Calculated properties

Task: estimate the PET-MAD-S 1.6 (machine-learned potential) result for Ge4SSeTe2 in R3m (R3m order with 40% unlike pairs).
Answer: energy relative to the R3m order with 20% unlike pairs 0.215 meV/atom

Q: What does MACE-MPA-0 (machine-learned potential) give for Ni₂Co₅Ge₄ in P3m1, No. 156?
A: The shear modulus (Hill average) is 57.51 GPa, the Young's modulus (Hill average) is 154.4 GPa, the elastic constant C11 is 264.7 GPa, the elastic constant C12 is 161.6 GPa, the elastic constant C13 is 91.49 GPa and the elastic constant C33 is 259.4 GPa.